Ba2BiNbO6 (space group Fm-3m) by MACE-MPA-0 (machine-learned potential) => lowest optical phonon at the zone centre (negative if imaginary) -132.8 cm⁻¹